First-principles data

With AK13, we obtain for NaLiMgZrSe4 (space group P2/m, #10) (-0.5% uniaxial strain parallel to [100]) a calculated lowest direct bandgap of 1.173 eV.
With DFT-r2SCAN, we obtain for BeCu2GeSe4 (space group I-4) a calculated lowest direct bandgap of 0.702 eV.
Calculations on Ac2HfN2S2 (space group I4/mmm, #139) with DFT-PBEsol yield a calculated lowest direct bandgap of 0.950 eV.
With r2SCANh, we obtain for Ag2SnSiTe4 (space group P1, #1) (+1.5% uniaxial strain parallel to [010]) a calculated lowest direct bandgap of 0.891 eV.
With DFT (LDA), we obtain for NaAlSTe (space group I212121, #24) a calculated lowest direct bandgap of 2.472 eV.
With GLLB-SC, we obtain for MgAsP (space group Pna21, #33) a calculated lowest direct bandgap of 2.487 eV.
With HSE12, we obtain for YSb2O4Cl (space group P4/mmm, #123) a calculated lowest direct bandgap of 2.736 eV.
With DFT (LDA), we obtain for O3-NaCoO2 (space group R-3m, #166) a calculated lowest direct bandgap of 0.843 eV.
Calculations on CuScSe2 (space group P3m1, #156) with DD-RSH-CAM yield a calculated lowest direct bandgap of 2.470 eV.
With revM11, we obtain for ScS2 (space group C2/m, #12) a calculated lowest direct bandgap of 7.663 eV.
Calculations on scheelite-type YVO4 (space group I41/a, #88) (-1.5% uniaxial strain parallel to [001]) with optB88-vdW yield a calculated lowest direct bandgap of 2.834 eV. When unstrained YVO4 (I41/amd) is measured, the optical gap is 4.0 eV (absorption edge, approximate).
With DFT-HSE06, we obtain for 4H-ZnS (-0.5% (11-20) biaxial strain) a calculated lowest direct bandgap of 3.390 eV, a median of the energy distribution of optical transitions of 7.726 eV and an average in-plane normal stress (+ tensile, − compressive) of -0.620 GPa. Experimentally, unstrained ZnS (4H, P63mc) has a band gap of 3.85 eV.
With GW (G0W0 from r2SCAN), we obtain for Pb4Cd2TeSSe4 (space group C2) (+1.6% biaxial strain in the (100) plane, other dimensions held) a calculated lowest direct bandgap of 1.117 eV.
Calculations on NaZrPO5 (space group C2/c, #15) (+1.2% (001) biaxial strain) with DD-r2SCANH yield a calculated lowest direct bandgap of 7.458 eV and a median of the energy distribution of optical transitions of 13.77 eV.
With DFT (LDA), we obtain for C28H22O2S4 (space group P21/c) a calculated lowest direct bandgap of 1.240 eV.
With DFT-PBEsol, we obtain for NaBaSrO6At (space group F-43m, #216) a calculated lowest direct bandgap of 1.088 eV.
Calculations on C12H12N2Te2 (space group P-1, #2) (+3% uniaxial strain parallel to [001]) with r2SCAN+rVV10 yield a calculated lowest direct bandgap of 1.542 eV.
With GLLB-SC, we obtain for Cs2Rb2HgSb2 (space group R-3m, #166) (-1% (0001) biaxial strain) a calculated lowest direct bandgap of 2.576 eV.
With SCAN+rVV10, we obtain for InGa5B2P8 (space group R3m, #160) (+1.6% uniaxial strain parallel to [0001]) a calculated lowest direct bandgap of 0.321 eV.
Calculations on LuRbO2 (space group R-3m, #166) with DFT-r2SCAN yield a calculated lowest direct bandgap of 1.118 eV.
With evGW0@r2SCAN, we obtain for Ga2Se2Te (space group I41md) (+1.5% biaxial strain in the (001) plane) a calculated lowest direct bandgap of 3.206 eV.
With WC, we obtain for Pb2La2ZnW2O12 (space group R-3) a calculated lowest direct bandgap of 2.849 eV.
Calculations on NaCu3Te2 (space group R-3m, #166) with DFT-HSE06 (remark: doubtful: this method may have relaxed the cell to another structure than the given one) yield a calculated lowest direct bandgap of 1.053 eV.
Calculations on ZrTiSe2H2Br2 (space group R3m) with r2SCAN+D3(BJ) yield a calculated lowest direct bandgap of 1.454 eV.